Simulation summary

Task: estimate the rev-vdW-DF2 result for the dissociation step *RhCl(CO) → *RhCl + *CO on the (211) facet of Rh.
Answer: stretched Rh-C bond length in the TS geometry (bond breaking) 2.57 Å, magnitude of the imaginary frequency at the transition state in the rigid-slab approximation 77 cm⁻¹, q_Bader(ads) at the TS -0.41 e and zero-point energy contribution to the forward activation barrier -0.01 eV